Calculated properties

At the DFT (LDA) level, GeSi$_7$ in R3m, #160 (under biaxial strain of +1% in the (0001) plane) shows an a of 3.884 angstrom, a c of 37.47 angstrom, a density of 2.740 g/cm3, an average nearest-neighbour interatomic distance of 2.351 angstrom, a smallest first-neighbour distance of germanium of 2.381 angstrom and a longest Ge bond length in the first coordination shell of 2.388 angstrom.